First-principles data

According to r2SCAN+U, La₂CoPtO₆ (R-3) has an electrons per atom (filled shells, Pt 5d) of 7.6, a band centre from the valence band top (filled shells, Pt 5d) of -3.81 eV, an electrons per atom (filled shells, O 2p) of 4.9 and a band centre from the valence band top (filled shells, O 2p) of -3.25 eV. According to r2SCAN+U, NiPdGaF₆ (C2/c) has an electrons per atom (filled shells, Ni 3d) of 8.1, a band centre from the valence band top (filled shells, Ni 3d) of -4.70 eV, an electrons per atom (filled shells, Pd 4d) of 9.0, a band centre from the valence band top (filled shells, Pd 4d) of -0.98 eV, an electrons per atom (filled shells, Ga 4s) of 0.4 and a band centre from the valence band top (filled shells, Ga 4s) of -9.36 eV. At the r2SCAN+rVV10 level, AuSn₂Bi (R3m) shows an electrons per atom (filled shells, Au 5d) of 9.6, a band centre from the Fermi level (filled shells, Au 5d) of -5.02 eV, an electrons per atom (filled shells, Sn 5s) of 1.7, a band centre from the Fermi level (filled shells, Sn 5s) of -6.88 eV, an electrons per atom (filled shells, Sn 5p) of 2.5 and a band centre from the Fermi level (filled shells, Sn 5p) of -3.20 eV. At the DFT-r2SCAN level, LaRh₃In₂ (P6/mmm) shows an electrons per atom (filled shells, La 5d) of 2.0, a band centre from the Fermi level (filled shells, La 5d) of -2.82 eV, an electrons per atom (filled shells, La 4f) of 0.3, a band centre from the Fermi level (filled shells, La 4f) of -1.84 eV, an electrons per atom (filled shells, Rh 4d) of 8.4 and a band centre from the Fermi level (filled shells, Rh 4d) of -2.23 eV. At the DFT-r2SCAN level, Ca₃SiH₂ (Cmcm) shows an electrons per atom (filled shells, Si 3p) of 4.4, a band centre from the valence band top (filled shells, Si 3p) of -0.82 eV, an electrons per atom (filled shells, H 1s) of 1.7 and a band centre from the valence band top (filled shells, H 1s) of -3.89 eV. According to DFT-r2SCAN, Y₃ZnAl₂ (P4/mmm) has an electrons per atom (filled shells, Y 4d) of 2.3, a band centre from the Fermi level (filled shells, Y 4d) of -1.90 eV, an electrons per atom (filled shells, Zn 3d) of 9.9, a band centre from the Fermi level (filled shells, Zn 3d) of -7.25 eV, an electrons per atom (filled shells, Al 3p) of 2.3 and a band centre from the Fermi level (filled shells, Al 3p) of -2.03 eV. At the DFT-r2SCAN level, Ag2Au7Ga2 (Immm) shows an electrons per atom (filled shells, Ga 4p) of 2.4 and a band centre from the Fermi level (filled shells, Ga 4p) of -4.29 eV. At the DFT-r2SCAN level, KFePd₃O₈ (Cm) shows an electrons per atom (filled shells, O 2p) of 4.9 and a band centre from the valence band top (filled shells, O 2p) of -3.87 eV. At the r2SCAN+rVV10 level, Cs₃TlCe₂S₆ (C2/m) shows an electrons per atom (filled shells, Cs 5p) of 5.9, a band centre from the valence band top (filled shells, Cs 5p) of -8.47 eV, an electrons per atom (filled shells, Tl 6s) of 1.9, a band centre from the valence band top (filled shells, Tl 6s) of -3.86 eV, an electrons per atom (filled shells, Tl 6p) of 1.0 and an electrons per atom (filled shells, Ce 5d) of 2.1. At the DFT-r2SCAN level, V₆GeP (Pm-3) shows an electrons per atom (filled shells, V 3d) of 4.1, a band centre from the Fermi level (filled shells, V 3d) of -1.52 eV, an electrons per atom (filled shells, Ge 4s) of 1.3, a band centre from the Fermi level (filled shells, Ge 4s) of -9.77 eV, an electrons per atom (filled shells, Ge 4p) of 3.3 and a band centre from the Fermi level (filled shells, Ge 4p) of -3.62 eV. At the DFT-r2SCAN level, Y₃RhIn₃Ge₂ (P-62m) shows an electrons per atom (filled shells, In 5p) of 2.1, a band centre from the Fermi level (filled shells, In 5p) of -3.58 eV, an electrons per atom (filled shells, Ge 4s) of 1.3, a band centre from the Fermi level (filled shells, Ge 4s) of -9.19 eV, an electrons per atom (filled shells, Ge 4p) of 3.1 and a band centre from the Fermi level (filled shells, Ge 4p) of -3.11 eV. According to DFT-r2SCAN, La₂PdCu₃ (Fmmm) has an electrons per atom (filled shells, Cu 3d) of 9.7 and a band centre from the Fermi level (filled shells, Cu 3d) of -3.09 eV. According to DFT-r2SCAN, Y₂Hf₄Al₃C₃ (C2/c) has an electrons per atom (filled shells, Y 4d) of 1.9, a band centre from the Fermi level (filled shells, Y 4d) of -2.40 eV, an electrons per atom (filled shells, Hf 5d) of 2.9, an electrons per atom (filled shells, Al 3p) of 2.4, a band centre from the Fermi level (filled shells, Al 3p) of -2.47 eV and an electrons per atom (filled shells, C 2p) of 3.3. At the DFT-r2SCAN level, Ho₅Tl₃ (P6₃/mcm) shows an electrons per atom (filled shells, Ho 5d) of 1.9, a band centre from the Fermi level (filled shells, Ho 5d) of -1.36 eV, an electrons per atom (filled shells, Tl 6s) of 1.3, a band centre from the Fermi level (filled shells, Tl 6s) of -6.75 eV, an electrons per atom (filled shells, Tl 6p) of 2.5 and a band centre from the Fermi level (filled shells, Tl 6p) of -1.40 eV. At the DFT-r2SCAN level, Ba2Pb(AsO4)2 (R-3m) shows an electrons per atom (filled shells, As 4s) of 0.5, a band centre from the valence band top (filled shells, As 4s) of -7.66 eV, an electrons per atom (filled shells, As 4p) of 1.2, a band centre from the valence band top (filled shells, As 4p) of -4.23 eV, an electrons per atom (filled shells, O 2p) of 5.1 and a band centre from the valence band top (filled shells, O 2p) of -2.02 eV. According to r2SCAN+U+rVV10, Fe₂PtI₈ (C2/m) has an electrons per atom (filled shells, Fe 3d) of 6.1, a band centre from the valence band top (filled shells, Fe 3d) of -5.60 eV, an electrons per atom (filled shells, Pt 5d) of 8.9, a band centre from the valence band top (filled shells, Pt 5d) of -1.99 eV, an electrons per atom (filled shells, I 5p) of 5.3 and a band centre from the valence band top (filled shells, I 5p) of -1.95 eV. According to DFT-r2SCAN, L10 NiPt (P4/mmm) has an electrons per atom (filled shells, Ni 3d) of 8.7, a band centre from the Fermi level (filled shells, Ni 3d) of -2.05 eV, an electrons per atom (filled shells, Pt 5d) of 9.0 and a band centre from the Fermi level (filled shells, Pt 5d) of -3.71 eV. At the r2SCAN+rVV10 level, Cs₄AsBr (C2/c) shows an electrons per atom (filled shells, Br 4p) of 5.8 and a band centre from the valence band top (filled shells, Br 4p) of -4.26 eV. At the r2SCAN+rVV10 level, C₉H₁₀EuNO₁₂ (P-1) shows an electrons per atom (filled shells, N 2p) of 3.3, a band centre from the valence band top (filled shells, N 2p) of -3.56 eV, an electrons per atom (filled shells, H 1s) of 0.4, a band centre from the valence band top (filled shells, H 1s) of -6.65 eV, an electrons per atom (filled shells, Eu 5d) of 1.1 and a band centre from the valence band top (filled shells, Eu 5d) of -3.71 eV. According to DFT-r2SCAN, YTiTaO₆ (yttrium titanium tantalate) (P2₁/c) has an electrons per atom (filled shells, O 2p) of 4.9 and a band centre from the valence band top (filled shells, O 2p) of -2.10 eV. According to DFT-r2SCAN, RbSeO₂F (P2₁/m) has an electrons per atom (filled shells, Rb 4p) of 6.0, a band centre from the valence band top (filled shells, Rb 4p) of -8.17 eV, an electrons per atom (filled shells, Se 4p) of 2.1, a band centre from the valence band top (filled shells, Se 4p) of -4.32 eV, an electrons per atom (filled shells, O 2p) of 4.9 and a band centre from the valence band top (filled shells, O 2p) of -1.85 eV. At the DFT-r2SCAN level, Sc₂InGe (P2₁/m) shows an electrons per atom (filled shells, Sc 3d) of 1.8, a band centre from the Fermi level (filled shells, Sc 3d) of -1.51 eV, an electrons per atom (filled shells, In 5s) of 1.2, a band centre from the Fermi level (filled shells, In 5s) of -5.64 eV, an electrons per atom (filled shells, In 5p) of 2.4 and a band centre from the Fermi level (filled shells, In 5p) of -2.37 eV. According to r2SCAN+rVV10, Bi₄InS₇ (Cm) has an electrons per atom (filled shells, S 3p) of 4.6 and a band centre from the Fermi level (filled shells, S 3p) of -4.08 eV. According to DFT-r2SCAN, InIrO4 (P2/c) has an electrons per atom (filled shells, O 2p) of 4.8 and a band centre from the Fermi level (filled shells, O 2p) of -4.17 eV.